Simulation summary

Fe2PtNi3 (P4/mmm), (110) surface, 3.6 Å film / DFT-PBEsol / net magnetization: 1.40 μB per atom
FeSe, sheet / DFT-PBEsol (remark: doubtful) / electronic DOS in a window of about ±0.4 eV centered on the Fermi energy: 0.725 states/eV per atom